Calculated properties

| Crystal | Symmetry | Case | Theory | Remark | Result | measured |
|---|---|---|---|---|---|---|
| In3Al2As5 | C2/m | on the lattice of In3Al2P5 | DFT (r2SCAN) | - | mean distance to the closest neighbouring atom 2.603 Å; mean As-site bond distance (CN = 6) 2.668 Å | - |
| TiGe | P4/mmm | - | DFT (r2SCAN) | - | N(E) within ~0.2 eV of EF 0.527 states/eV per atom; average Fermi velocity 4.584 10⁵ m/s | - |
| SnRhHfLi | F-43m | - | DFT (r2SCAN) | - | formation energy from the elements -0.8 eV per atom | - |
| Ru2LaSi | Cmcm | at 8 GPa | DFT-PBEsol | - | cell volume per atom 18 Å³ per atom | - |
| YInCl6 | C2/c | - | rev-vdW-DF2 | - | formation energy from the elements -1.9 eV per atom | - |
| WNb2ReSe8 | P-6m2 | - | r2SCAN+rVV10 | - | formation energy from the elements -0.7 eV per atom | - |
| ZnSe (zinc selenide) | R3m | - | revTPSS | - | theoretical direct gap Eg,dir 1.460 eV | ZnSe (cubic, F-43m): band gap = 2.6 eV |
| YSc4Pt5 | P4/mmm | - | DFT (r2SCAN) | - | formation energy from the elements -1.3 eV per atom | - |
| ZnY3N | P4/mmm | - | DFT (r2SCAN) | - | cell volume per atom 21 Å³ per atom | - |
| ScLuS2 | P-3m1 | - | DFT (r2SCAN) | - | cell volume per atom 19 Å³ per atom | - |
| PtN2O2 | R-3m | - | DD-PBE0 | - | theoretical direct gap Eg,dir 4.100 eV; optical transition energy (median) 7.401 eV | - |
| ZnSn2Cd2Se5 | R3m | - | DFT-PBEsol | - | cell volume per atom 23 Å³ per atom | - |
| In2AuPd | P-3m1 | - | DFT-PBEsol | - | elastic constant C13 77.87 GPa; elastic constant C33 192.7 GPa; elastic constant C44 37.76 GPa; VRH Poisson's ratio 0.425 | - |
| LuTaO4 | I41/amd | - | hybrid DFT (HSE06) | - | theoretical direct gap Eg,dir 5.954 eV; optical transition energy (median) 10.77 eV | - |
| PbV2O6 (lead metavanadate) | P-31m | - | rSCAN | doubtful | conduction-band effective mass 1.80 m_0 | - |
| ZnRu3Ta8 | P4/mmm | at 4 GPa | DFT (r2SCAN) | - | cell volume per atom 16 Å³ per atom | - |